With r2SCAN+SOC, we obtain for the (11-20) surface of LaZnPS (space group R-3m) (10.8 Å film) (remark: doubtful: it includes the strain energy of another functional's geometry) a surface energy of 0.5 J/m².
Calculations on the (10-10) surface of SrIrRh2Ga4 (space group R-3m) (4.8 Å film) with PBEsol (remark: doubtful: the cells may differ in a second way, such as a distortion that only some of them made, so their differences needn't come from the stated change) yield a surface energy of 1.5 J/m².
Calculations on CdBiSb (11-20) (space group P3m1) (6.4 Å film) with r2SCAN (remark: doubtful: it includes the strain energy of another functional's geometry) yield a surface energy of 0.4 J/m².
Calculations on the (110) surface of In4HgTe3 (space group P2/c) (11.1 Å film) with HISS (remark: doubtful: it includes the strain energy of another functional's geometry) yield a surface energy of 0.3 J/m².
With r2SCAN+rVV10, we obtain for Sr₂MnO₃F (100) (space group P4/nmm) (5.7 Å film) (remark: not the ground state; doubtful: it includes the strain energy of another functional's geometry) a surface energy of 1.1 J/m².
With HSE06, we obtain for the (11-20) surface of Sr2PdZn (space group R3m) (4.4 Å film) (remark: doubtful: it includes the strain energy of another functional's geometry) a surface energy of 0.5 J/m².
Calculations on IrCo₄Pt (10-10) (space group P-3m1) (4.5 Å film) with PBEsol yield a surface energy of 2.6 J/m².
With r2SCAN, we obtain for ordered Mg₀.₅Hg₀.₅S (100) (space group Pna2₁) (14.2 Å film) a surface energy of 0.4 J/m².
With HISS, we obtain for ordered Ta₀.₈Nb₀.₂ (001) (space group I4/m) (8.2 Å film) (remark: doubtful: it includes the strain energy of another functional's geometry) a surface energy of 2.7 J/m².
With PBEsol, we obtain for Ru₂CoAl₂ (001) (space group I4/mmm) (7.0 Å film) a surface energy of 1.4 J/m².
Calculations on the (10-10) surface of Ag3AuSe2 (space group R32) (6.3 Å film) with r2SCAN (remark: doubtful: it includes the strain energy of another functional's geometry) yield a surface energy of 0.3 J/m².
With HISS, we obtain for ZrW₄Mo₅ (101) (space group P4/mmm) (6.2 Å film) (remark: doubtful: it includes the strain energy of another functional's geometry) a surface energy of 3.8 J/m².
With r2SCAN, we obtain for La₂Sc₂Sb₂P (100) (space group I4/mmm) (7.2 Å film) a surface energy of 0.8 J/m².
Calculations on the (100) surface of VO2 (space group I4/m) (15.0 Å film) with SOGGA (remark: doubtful: it includes the strain energy of another functional's geometry) yield a surface energy of 0.5 J/m².
Calculations on Cu₄Al (10-11) (space group P-3m1) (9.0 Å film) with MACE-MPA-0 (machine-learned potential) yield a surface energy of 1.2 J/m².
With LDA, we obtain for the (100) surface of CdHgS2 (space group Pna21) (7.2 Å film) (remark: doubtful: it includes the strain energy of another functional's geometry) a surface energy of 0.4 J/m².
With PET-OMAD-S (machine-learned potential), we obtain for the (0001) surface of Cu2HfP2 (space group P-3m1) (12.1 Å film) a surface energy of 0.8 J/m².
Calculations on the (11-20) surface of SrAlSiH (space group P3m1) (4.2 Å film) with PBEsol yield a surface energy of 1.0 J/m².
With r2SCAN, we obtain for Ba₂NiB₂O₆ (100) (space group C2/m) (12.3 Å film) a surface energy of 0.8 J/m².
With HSE06, we obtain for the (11-20) surface of Co3Ni2Ag (space group P-6m2) (3.8 Å film) (remark: doubtful: it includes the strain energy of another functional's geometry) a surface energy of 1.3 J/m².
Calculations on the (100) surface of Ba2OHI (space group C2/m) (12.2 Å film) with HISS (remark: doubtful: it includes the strain energy of another functional's geometry) yield a surface energy of 0.3 J/m².
Calculations on Zr₄GaSnC₂ (11-20) (space group P-6m2) (8.3 Å film) with HSE12s (remark: doubtful: it includes the strain energy of another functional's geometry) yield a surface energy of 2.1 J/m².
With r2SCAN, we obtain for Nb₂MoCo (110) (space group P4/mmm) (4.5 Å film) (remark: doubtful: it includes the strain energy of another functional's geometry) a surface energy of 2.5 J/m².
Calculations on TaNb₆ (100) (space group I4/mmm) (4.9 Å film) with PBEsol yield a surface energy of 2.5 J/m².
Calculations on TiNiGe₂ (100) (space group P4/nmm) (5.5 Å film) with PBEsol yield a surface energy of 1.9 J/m².
With HSE06, we obtain for Ta₃Nb₄Mn (110) (space group P4/mmm) (6.8 Å film) (remark: doubtful: it includes the strain energy of another functional's geometry) a surface energy of 1.9 J/m².
Calculations on Mn₃Fe₅ (11-20) (space group R-3m) (4.8 Å film) with PET-OMat-S (machine-learned potential) yield a surface energy of 2.7 J/m².
Calculations on NaPSe₃ (100) (space group P-1) (11.8 Å film) with SG4 (remark: doubtful: it includes the strain energy of another functional's geometry) yield a surface energy of 0.1 J/m².
With r2SCAN, we obtain for the (10-10) surface of Ti2Rh3Cu (space group P-3m1) (3.7 Å film) a surface energy of 2.4 J/m².
Calculations on the (110) surface of ZrGe (space group Pnma) (5.1 Å film) with r2SCAN+D3(BJ) yield a surface energy of 1.8 J/m².
Calculations on the (100) surface of Pt4Cu3Al (space group C2/m) (9.9 Å film) with r2SCAN yield a surface energy of 2.0 J/m².
Calculations on the (110) surface of Hf2CrIn (space group P4/mmm) (6.9 Å film) with PET-OMat-S (machine-learned potential) yield a surface energy of 1.7 J/m².